Calculated properties

Task: estimate the G0W0@ωB97X-D3(BJ)//ωB97X-D3(BJ) result for gaseous SiF3(O2CH) (name: trifluoro(formato)silane) (remark: not checked against measurements).
Answer: binding energy of occupied level 11 (counted from the highest, with levels of like energy grouped) 20.5 eV, binding energy of occupied level 12 (counted from the highest, with levels of like energy grouped) 23.0 eV, binding energy of occupied level 13 (counted from the highest, with levels of like energy grouped) 32.5 eV, binding energy of occupied level 14 (counted from the highest, with levels of like energy grouped) 35.0 eV, binding energy of occupied level 15 (counted from the highest, with levels of like energy grouped) 38.4 eV and binding energy of occupied level 16 (counted from the highest, with levels of like energy grouped) 39.2 eV

Q: What does G0W0@ωB97X-D3(BJ)//ωB97X-D3(BJ) give for gaseous CClBrI2 (name: bromochlorodiiodomethane) (remark: not checked against measurements)?
A: The binding energy of occupied level 11 (counted from the highest, with levels of like energy grouped) is 21.9 eV, the binding energy of occupied level 12 (counted from the highest, with levels of like energy grouped) is 23.0 eV, the binding energy of occupied level 13 (counted from the highest, with levels of like energy grouped) is 25.2 eV and the binding energy of occupied level 14 (counted from the highest, with levels of like energy grouped) is 27.7 eV.

Task: estimate the G0W0@ωB97X-D3(BJ)//ωB97X-D3(BJ) result for gaseous SiEt2 (name: diethylsilicon) (remark: not checked against measurements).
Answer: binding energy of occupied level 11 (counted from the highest, with levels of like energy grouped) 20.8 eV and binding energy of occupied level 12 (counted from the highest, with levels of like energy grouped) 24.1 eV